Calculated properties

According to PBEsol on HSE06 geometries, the silicon–magnesium complex (Si(C)–Mg(C)) in cubic diamond (carbon) (charge -1, spin 1/2, about Cs symmetry, nucleus: Mg with 9 C at 1.80 to 2.22 Å and 1 Si at 2.22 Å, part of the defect, 1.8 Å from the atom with the most spin) (remark: the isotropic part lacks core polarization) has an isotropic ²⁵Mg hyperfine coupling a of 2.25 MHz and an axial ²⁵Mg hyperfine coupling b (A∥ = a + 2b) of -1.94 MHz.
According to PBEsol on HSE06 geometries, a magnesium substitutional in germanium (at the measured lattice, charge -1, spin 1/2, about Cs symmetry, nucleus: Mg with 4 Ge at 2.51 to 2.57 Å, part of the defect, 2.57 Å from the atom with the most spin) (remark: not fully relaxed; probably depends on the cell's size; sensitive to the k-mesh; the isotropic part lacks core polarization) has an isotropic ²⁵Mg hyperfine coupling a of -0.46 MHz and an axial ²⁵Mg hyperfine coupling b (A∥ = a + 2b) of -1.32 MHz.
According to HSE06, Mg on Si's site next to S on O's site in α-quartz SiO2 (P3221) (charge +1, spin 1/2, about C1 symmetry, nucleus: Mg with 4 O at 1.84 to 2.16 Å, part of the defect, 3.45 Å from the atom with the most spin) (remark: this charge is never the stable one; the isotropic part lacks core polarization) has an isotropic ²⁵Mg hyperfine coupling a of 0.66 MHz and an axial ²⁵Mg hyperfine coupling b (A∥ = a + 2b) of -0.12 MHz.
At the DD-PBE0 on HSE06 geometries level, Be on Si's site next to Mg on Si's site in 4H-SiC (P63mc) (4H polytype, charge 0, spin 1, on the hexagonal site of Si and the hexagonal site of Si, about C1 symmetry, nucleus: Mg with 4 C at 2.13 to 2.16 Å, part of the defect, 2.13 Å from the atom with the most spin) (remark: may be spin-contaminated; the isotropic part lacks core polarization) shows an isotropic ²⁵Mg hyperfine coupling a of 9.38 MHz and an axial ²⁵Mg hyperfine coupling b (A∥ = a + 2b) of 0.85 MHz.
At the r2SCAN on HSE06 geometries level, the hydrogen–sodium complex (Hᵢ–Na(Mg)) in magnesium oxide (charge -1, spin 1/2, about C3v symmetry, nucleus: Mg with 6 O at 2.05 to 2.11 Å, 3.55 Å from the atom with the most spin, mean of 3 alike) (remark: this charge is never the stable one; the isotropic part lacks core polarization) shows an isotropic ²⁵Mg hyperfine coupling a of -0.59 MHz and an axial ²⁵Mg hyperfine coupling b (A∥ = a + 2b) of -0.14 MHz.
According to r2SCAN on HSE06 geometries, the zinc–magnesium complex (Zn(Al)–Mg(Al)) in aluminum nitride (charge -1, spin 1/2, about Cs symmetry, nucleus: Mg with 4 N at 2.00 to 2.07 Å, part of the defect, 2.05 Å from the atom with the most spin) (remark: the isotropic part lacks core polarization) has an isotropic ²⁵Mg hyperfine coupling a of 3.53 MHz and an axial ²⁵Mg hyperfine coupling b (A∥ = a + 2b) of -0.83 MHz.
At the PBEsol on HSE06 geometries level, the vacancy–magnesium complex (Vac(O)–Mg(Zr)) in monoclinic zirconia (P2₁/c, monoclinic) (charge +1, spin 1/2, on the O site with 3 Zr at a mean 2.09 Å, about C1 symmetry, nucleus: Mg with 6 O at 2.06 to 2.19 Å, part of the defect, 2.19 Å from the atom with the most spin) (remark: this charge is never the stable one; the isotropic part lacks core polarization) shows an isotropic ²⁵Mg hyperfine coupling a of 2.26 MHz and an axial ²⁵Mg hyperfine coupling b (A∥ = a + 2b) of -0.25 MHz.
At the DD-PBE0 on HSE06 geometries level, the magnesium–magnesium complex (Mg(B)–Mg(B)) in zincblende boron nitride (charge 0, spin 1, about C2v symmetry, nucleus: Mg with 4 N at 1.81 to 1.86 Å, part of the defect, 1.86 Å from the atom with the most spin, mean of 2 alike) (remark: probably depends on the cell's size; the isotropic part lacks core polarization) shows an isotropic ²⁵Mg hyperfine coupling a of 5.19 MHz and an axial ²⁵Mg hyperfine coupling b (A∥ = a + 2b) of -0.68 MHz.
At the DD-PBE0 on HSE06 geometries level, the vacancy–magnesium complex (Vac(O)–Mg(Hf)) in ordered Hf₀.₅Zr₀.₅O₂ (Pc, monoclinic) (polar orthorhombic phase, Hf and Zr in alternate (001) planes, charge +1, spin 1/2, on the O site with 2 Hf and 1 Zr at a mean 2.11 Å, about C1 symmetry, nucleus: Mg with 6 O at 2.06 to 2.31 Å, part of the defect, 2.21 Å from the atom with the most spin) (remark: this charge is never the stable one; the isotropic part lacks core polarization) shows an isotropic ²⁵Mg hyperfine coupling a of 1.69 MHz and an axial ²⁵Mg hyperfine coupling b (A∥ = a + 2b) of -0.28 MHz.
At the PBEsol on HSE06 geometries level, the magnesium–iron complex (Mg(Ga)–Fe(Ga)) in monoclinic gallium oxide (charge +1, spin 3/2, on the Ga site with 6 O at a mean 2.00 Å and the Ga site with 6 O at a mean 2.00 Å, about C1 symmetry, nucleus: Mg with 6 O at 1.97 to 2.20 Å, part of the defect, 3.08 Å from the atom with the most spin) (remark: the ground state is unsure; the isotropic part lacks core polarization) shows an isotropic ²⁵Mg hyperfine coupling a of -0.63 MHz and an axial ²⁵Mg hyperfine coupling b (A∥ = a + 2b) of -0.26 MHz.
According to HSE06, the zinc–magnesium complex (Zn(Al)–Mg(Al)) in alpha-alumina (R3̄c, rhombohedral) (charge -1, spin 1/2, about C1 symmetry, nucleus: Mg with 6 O at 1.93 to 2.09 Å, part of the defect, 1.98 Å from the atom with the most spin) (remark: HSE06, which gave the structure, may spread the hole too far; the isotropic part lacks core polarization) has an isotropic ²⁵Mg hyperfine coupling a of 2.24 MHz and an axial ²⁵Mg hyperfine coupling b (A∥ = a + 2b) of -0.39 MHz.
According to DD-PBE0 on HSE06 geometries, the molybdenum–magnesium complex (Mo(In)–Mg(In)) in bixbyite indium oxide (Ia3̄, cubic) (charge +1, spin 1/2, on the In site with 6 O at a mean 2.18 Å and the In site with 6 O at a mean 2.19 Å, about C1 symmetry, nucleus: Mg with 5 O at 2.04 to 2.18 Å, part of the defect, 3.45 Å from the atom with the most spin) (remark: the isotropic part lacks core polarization) has an isotropic ²⁵Mg hyperfine coupling a of -0.48 MHz and an axial ²⁵Mg hyperfine coupling b (A∥ = a + 2b) of -0.12 MHz.